DFT results

ordered InSe0.5S0.5 (P3m1), nanosheet, number of layers: 1 by PBE+D3(BJ) (remark: doubtful) → ionization potential 6.09 eV
rock-salt HfN(110) surface (Fm-3m), slab thickness = 4.8 Å by PBEsol (remark: doubtful) → density of states within about 0.2 eV of the Fermi level 0.647 states/eV per atom
ordered Hf0.5Zr0.5Br4 (P2) by optB88-vdW (remark: doubtful) → hole mass (harmonic mean over directions) 1.313 m_e
GeSb2Te4 (R-3m), neutral Te vacancy (next to 3 Sb and 3 Te), 28-atom cell by r2SCAN+SOC → density of states within about 0.4 eV of the Fermi level 0.486 states/eV per atom
ordered PbSe0.8Te0.2(11-20) surface (R-3m), slab thickness = 6.5 Å by PBEsol → work function 4.36 eV
PdCu2O4 (C2/c) by HSE03 → computed gap between filled and empty levels 0.085 eV
ordered Mg0.5Zn0.5O (P3m1), Zn-site Ni, 1 of 9 replaced by PBE → lattice constant a 3.304 Å, lattice constant c 5.183 Å, mean distance from the doped site to its 4 nearest neighbours 1.995 Å, change in volume per atom -0.238 %
wurtzite CuCl(11-20) surface, slab thickness = 3.7 Å by PBE+D3(BJ) → ionization potential 4.86 eV
Zr3C2N (P-31m) by vdW-DF-C09 → density of states within about 0.4 eV of the Fermi level 0.332 states/eV per atom
PtNiO4 (C2/m), sheet, 1 layer by LDA → electron affinity 7.11 eV
Si2Sb3AsO14 (P3) by PBE → volume 14.8 Å³ per atom
rutile VO2(001) surface, slab thickness = 7.1 Å by PBE → work function 4.82 eV [experimental value: VO2 (P21/c): work function 4.81 eV]
ordered Mg0.2Zn0.8Se (Cm) by PBEsol → mean electron effective mass 0.11 electron masses
Lu2CdS4 (Fd-3m), neutral Lu vacancy, 28-atom cell by r²SCAN → mean outward shift of the defect site's first shell of neighbours 0.114 Å, largest shift of a host atom 0.223 Å
rock-salt YbS by r²SCAN (remark: 4f levels left out) → computed smallest direct gap 3.283 eV
CsHgSbS3 (Cmc21) by LDA → formation energy -0.62 eV per atom